KRb3NiHgO4 in Amm2 was studied in PBE+U (remark: doubtful: it includes the strain energy of another functional's geometry), where its KRb3Ni2O4–KRb3Hg2O4 mixing energy (Amm2 endmembers as reference) equals -0.236 meV atom⁻¹.